{"formula": "ScSi in contact with Si(111)", "xc": "r2SCAN with HSE06 band edges", "remark": "this method failed its lab check", "Schottky barrier height for electrons [eV]": 0.40, "Schottky barrier height for holes [eV]": 0.72}
{"formula": "orthorhombic Hf3AlN(021)/tetragonal AgAlS2(101)", "xc": "r2SCAN+rVV10 with HSE06 band edges", "remark": "this method failed a lab check: a barrier's change between two metals on one substrate", "Schottky barrier height for electrons [eV]": 0.75, "Schottky barrier height for holes [eV]": 2.44}
{"formula": "HfCo2 in contact with ZnO(10-10)", "xc": "r2SCAN with HSE06 band edges", "remark": "this method failed its lab check", "Schottky barrier height for electrons [eV]": -0.26, "Schottky barrier height for holes [eV]": 2.76}
{"formula": "PdCoO2 on CdTe(001)", "xc": "r2SCAN with HSE06 band edges", "remark": "this method failed a lab check: a barrier's change between two contacts on one III–V crystal; this method failed a lab check: a barrier's change between two nitrides or other such compounds on Si or Ge", "Schottky barrier height for electrons [eV]": 1.11, "Schottky barrier height for holes [eV]": 0.13}